| Formula | Case | Method | Remark | Minimum Cl-Ta distance between adsorbate Cl and surface Ta [angstrom] |
|---|---|---|---|---|
| adsorption structure of GeCl$_4$ on unterminated cubic TaN(100), distorted | coverage 0.65 per nm², intact | rev-vdW-DF2 | partly dissociated, with a bond stretched by over 18%; the thin slab distorts; the surface is metastable, as it has a lower form; at best metastable, as a reacted form is lower in r2SCAN+rVV10 | 2.48 |